First-principles data

With r2SCAN, we obtain for the (100) face of orthorhombic Ni11Pt20Cu4Au4Zn3 (Cmmm) (slab: large) an adsorption energy of OOH by r2SCAN of 4.42 eV.